SnGeSe₃ (No. 162) / r2SCAN+rVV10 / density of states within about 0.4 eV of the Fermi level 0.346 states/eV per atom
NbTaZnN₄ (No. 74) / DFT (r2SCAN) / volume 11.8 Å³/atom
Fe2Co5Ge (Pbam), Si substituting for Ge, 1 in 4 / hybrid DFT (HSE06) (remark: doubtful: the cell isn't fully relaxed) / density of states within about 0.4 eV of the Fermi level 0.291 states/eV per atom / spin polarisation near the Fermi level -26.12 % / net spin moment of the cell 61.49 μB / largest spin moment on one atom 3.317 μB
Au₂RhSr₈ (010) (No. 12), 9.6 Å film / r2SCAN+SOC / surface energy 0.41 J/m2
Rh₄YMgSb₂ (11-20) (No. 166), 11.1 Å film / MACE-MPA-0 (machine-learned potential) / surface energy 1.06 J/m2
Bi₃GaAg₃S₈ (No. 166), neutral antisite Ga on the Ag sublattice, 30-atom cell, from the pure elements / r2SCAN+D3(BJ)-ATM / defect formation energy -1.13 eV
MnAl (P4/mmm), Sc substituting for Mn, 1 in 16 / DFT (PBEsol) / substitution energy 0.64 eV
Ga₄InPt₃La₂ (No. 21), Cd dopant on a Ga site (site 1 of 3), 1 in 12 / DFT (r2SCAN) / density of states within about 0.4 eV of the Fermi level 0.545 states/eV per atom
Cu₃AsS₄ (No. 215), Pb dopant on an As site, 1 in 4 / vdW-DF-cx (remark: doubtful: it includes the strain energy of another functional's geometry) / substitution energy -0.46 eV
NiPtFe₂ (No. 139), Al dopant on a Fe site, 1 in 16 / hybrid DFT (HSE06) (remark: doubtful: the cells may be in different spin or electronic states, so their differences needn't come from the stated change) / density of states within about 0.4 eV of the Fermi level 0.296 states/eV per atom / spin polarisation near the Fermi level -37.52 % / largest spin moment on one atom 3.398 μB
B2 FeSi / PBEsol+DMFT / largest lasting moment of a d shell in the paramagnet 0.131 μB / largest instantaneous moment of a d shell 1.553 μB
SnCuZr (No. 157), neutral antisite Zr on the Sn sublattice (6-fold site), 27-atom cell / hybrid DFT (HSE06) / density of states within about 0.4 eV of the Fermi level 0.430 states/eV per atom
Ge7SSe3Te3 (Cm) / DFT (r2SCAN) / theoretical widest gap near the Fermi level 0.597 eV / theoretical gap between filled and empty levels 0.597 eV
Ni4Cu3 (I4/mmm) / MACE-MPA-0 (machine-learned potential) / bulk modulus 166 GPa
Y₆SiAs₂Se₃ (No. 12) / mTASK / density of states within about 0.4 eV of the Fermi level 0.245 states/eV per atom
zinc-blende InAs, Ag dopant on an In site, 1 in 16 / DFT-LDA (remark: doubtful) / substitution energy 1.74 eV